Computed values

| Formula | Symmetry | System | Theory | Remark | Result |
|---|---|---|---|---|---|
| monoclinic Ga2O3 | - | Hg_Ga, charge +1, spin 1, on the Ga site with 6 O at a mean 2.00 Å, about Cs symmetry, nucleus: O with 3 Ga at 1.89 to 2.08 Å and 1 Hg at 2.20 Å, 2.2 Å from the atom with the most spin, mean of 2 alike | PBEsol on HSE06 geometries | - | ¹⁷O isotropic hyperfine coupling constant -16.7 MHz; A_dip(¹⁷O) (A∥ = A_iso + 2A_dip) -15.8 MHz; CQ(¹⁷O) -2.89 MHz; ∫(ρ↑ − ρ↓) dV over the atom's Voronoi cell 0.192 electrons |
| cubic Y2O3 | Ia-3 | Zr on Y's site next to interstitial O, charge 0, spin 1/2, on the Y site with 6 O at a mean 2.28 Å, about C1 symmetry, nucleus: O with 1 Zr at 2.15 Å and 3 Y at 2.22 to 2.34 Å, 2.51 Å from the atom with the most spin | DD-PBE0 on HSE06 geometries | this charge is never the stable one | ¹⁷O isotropic hyperfine coupling constant -3.77 MHz; A_dip(¹⁷O) (A∥ = A_iso + 2A_dip) -3.37 MHz; CQ(¹⁷O) -1.78 MHz; ∫(ρ↑ − ρ↓) dV over the atom's Voronoi cell 0.016 electrons |
| periclase (MgO) | - | vanadium incorporated on the Mg sublattice, charge +2, spin 1/2, about D4h symmetry, nucleus: O with 1 V at 1.90 Å and 5 Mg at 2.16 to 2.37 Å, 1.9 Å from the atom with the most spin, mean of 2 alike | HSE06 | - | ¹⁷O isotropic hyperfine coupling constant 2.70 MHz; A_dip(¹⁷O) (A∥ = A_iso + 2A_dip) -0.21 MHz; CQ(¹⁷O) -1.23 MHz; electric field gradient asymmetry parameter 0.00; ∫(ρ↑ − ρ↓) dV over the atom's Voronoi cell -0.023 electrons; PAW-sphere s spin population of the atom -0.001 electrons |
| tetragonal SrTiO3 | I4/mcm, tetragonal | Pt_Ti, charge -1, spin 1/2, about C1 symmetry, nucleus: O with 1 Ti at 1.92 Å, 1 Pt at 2.00 Å and 4 Sr at 2.63 to 2.90 Å, 2.0 Å from the atom with the most spin | PBEsol on HSE06 geometries | some of the distortion may be the host's own | ¹⁷O isotropic hyperfine coupling constant -11.3 MHz; A_dip(¹⁷O) (A∥ = A_iso + 2A_dip) -2.45 MHz; CQ(¹⁷O) -5.75 MHz; ∫(ρ↑ − ρ↓) dV over the atom's Voronoi cell 0.015 electrons |
| theta-Al2O3 | - | F_O-Mg_Al complex, charge +1, spin 1/2, on the O site with 3 Al at a mean 1.83 Å and the Al site with 6 O at a mean 1.93 Å, about C1 symmetry, nucleus: O with 3 Al at 1.76 to 1.89 Å, 2.95 Å from the atom with the most spin | r²SCAN on HSE06 geometries | HSE06, which gave the structure, may spread the hole too far; in a test radical the isotropic part was over 25% off the all-electron value | ¹⁷O isotropic hyperfine coupling constant -9.63 MHz; A_dip(¹⁷O) (A∥ = A_iso + 2A_dip) -10.0 MHz |
| monoclinic HfO2 | - | Sn_Hf-Y_Hf complex, charge +1, spin 1, about C1 symmetry, nucleus: O with 3 Hf at 2.15 to 2.20 Å and 1 O at 2.25 Å, 4.55 Å from the atom with the most spin | r²SCAN on HSE06 geometries | in a test radical the isotropic part was over 25% off the all-electron value | ¹⁷O isotropic hyperfine coupling constant -41.8 MHz; A_dip(¹⁷O) (A∥ = A_iso + 2A_dip) -44.0 MHz |
| low quartz (SiO2) | - | C_Si-Hf_Si complex, charge +1, spin 1/2, about C1 symmetry, nucleus: O with 1 C at 1.30 Å and 1 Si at 1.69 Å, 2.74 Å from the atom with the most spin | DD-PBE0 on HSE06 geometries | - | ¹⁷O isotropic hyperfine coupling constant -9.04 MHz; A_dip(¹⁷O) (A∥ = A_iso + 2A_dip) -2.01 MHz; CQ(¹⁷O) -9.15 MHz; ∫(ρ↑ − ρ↓) dV over the atom's Voronoi cell 0.011 electrons |
| HfZrO4 | Pc | N on O's site next to Ta on Hf's site, polar orthorhombic phase, Hf and Zr in alternate (001) planes, charge -1, spin 1/2, on the O site with 2 Hf and 2 Zr at a mean 2.19 Å, about C1 symmetry, nucleus: O with 1 Hf at 2.01 Å, 1 Ta at 2.14 Å and 1 Zr at 2.15 Å, 2.14 Å from the atom with the most spin | PBEsol on HSE06 geometries | - | ¹⁷O isotropic hyperfine coupling constant -1.94 MHz; A_dip(¹⁷O) (A∥ = A_iso + 2A_dip) -2.70 MHz; CQ(¹⁷O) 1.91 MHz; ∫(ρ↑ − ρ↓) dV over the atom's Voronoi cell 0.039 electrons |
| rutile GeO2 | P42/mnm | Mn on Ge's site, charge 0, spin 3/2, about D2h symmetry, nucleus: O with 2 Ge at 1.88 Å and 1 Mn at 1.91 Å, 1.91 Å from the atom with the most spin, mean of 2 alike | PBEsol on HSE06 geometries | - | ¹⁷O isotropic hyperfine coupling constant 1.74 MHz; A_dip(¹⁷O) (A∥ = A_iso + 2A_dip) 1.87 MHz; CQ(¹⁷O) 7.61 MHz; ∫(ρ↑ − ρ↓) dV over the atom's Voronoi cell 0.025 electrons |
| B4 ZnO | - | Li_Zn-Mg_Zn complex, charge 0, spin 1/2, about Cs symmetry, nucleus: O with 1 Li at 1.89 Å, 1 Mg at 1.93 Å and 2 Zn at 1.94 Å, 3.36 Å from the atom with the most spin | DD-PBE0 on HSE06 geometries | - | ¹⁷O isotropic hyperfine coupling constant -1.93 MHz; A_dip(¹⁷O) (A∥ = A_iso + 2A_dip) -3.45 MHz; CQ(¹⁷O) 2.95 MHz; ∫(ρ↑ − ρ↓) dV over the atom's Voronoi cell 0.019 electrons |
| monoclinic ZrO2 | P2_1/c, monoclinic | In_Zr, charge 0, spin 1/2, about C1 symmetry, nucleus: O with 2 Zr at 2.04 to 2.11 Å and 1 In at 2.10 Å, 2.72 Å from the atom with the most spin | r²SCAN on HSE06 geometries | a lower, rearranged state exists; in a test radical the isotropic part was over 25% off the all-electron value | ¹⁷O isotropic hyperfine coupling constant -6.88 MHz; A_dip(¹⁷O) (A∥ = A_iso + 2A_dip) -5.78 MHz |
| anatase (TiO2) | - | vanadium incorporated on the Ti sublattice, charge +2, spin 1/2, about C1 symmetry, nucleus: O with 1 V at 1.91 Å and 2 Ti at 1.99 to 2.01 Å, 2.64 Å from the atom with the most spin | DD-PBE0 on HSE06 geometries | a lower, rearranged state exists | ¹⁷O isotropic hyperfine coupling constant -8.60 MHz; A_dip(¹⁷O) (A∥ = A_iso + 2A_dip) -7.61 MHz; CQ(¹⁷O) -2.48 MHz; ∫(ρ↑ − ρ↓) dV over the atom's Voronoi cell 0.044 electrons |
| HfSiO4 | I41/amd | N on O's site next to P on Si's site, charge +1, spin 1/2, about Cs symmetry, nucleus: O with 1 Si at 1.63 Å and 2 Hf at 2.11 to 2.31 Å, 2.8 Å from the atom with the most spin, mean of 2 alike | PBEsol on HSE06 geometries | - | ¹⁷O isotropic hyperfine coupling constant -5.96 MHz; A_dip(¹⁷O) (A∥ = A_iso + 2A_dip) -5.63 MHz; ∫(ρ↑ − ρ↓) dV over the atom's Voronoi cell 0.034 electrons |
| B1 N1 | F-43m, cubic | C_B-O_N complex, charge -1, spin 1/2, about Cs symmetry, nucleus: O with 3 B at 1.46 to 1.52 Å, part of the defect, 2.1 Å from the atom with the most spin | r²SCAN on HSE06 geometries | in a test radical the isotropic part was over 25% off the all-electron value | ¹⁷O isotropic hyperfine coupling constant -47.2 MHz; A_dip(¹⁷O) (A∥ = A_iso + 2A_dip) -11.1 MHz |
| rutile SnO2 | P42/mnm | Hg on Sn's site, charge -1, spin 1/2, about C2h symmetry, nucleus: O with 3 Sn at 2.05 to 2.08 Å, 4.69 Å from the atom with the most spin, mean of 2 alike | DD-PBE0 on HSE06 geometries | - | ¹⁷O isotropic hyperfine coupling constant -8.64 MHz; A_dip(¹⁷O) (A∥ = A_iso + 2A_dip) -3.15 MHz; CQ(¹⁷O) 6.59 MHz; ∫(ρ↑ − ρ↓) dV over the atom's Voronoi cell 0.018 electrons |
| InGaZnO4 | P2/m | Li on Zn's site next to interstitial F, Ga and Zn ordered in rows, charge +1, spin 3/2, about C1 symmetry, nucleus: O with 1 Ga at 1.89 Å and 2 Zn at 2.00 to 2.02 Å, 5.77 Å from the atom with the most spin | HSE06 | - | ¹⁷O isotropic hyperfine coupling constant -20.0 MHz; A_dip(¹⁷O) (A∥ = A_iso + 2A_dip) -26.2 MHz; CQ(¹⁷O) -6.72 MHz; electric field gradient asymmetry parameter 0.21; ∫(ρ↑ − ρ↓) dV over the atom's Voronoi cell 0.476 electrons; PAW-sphere s spin population of the atom 0.011 electrons |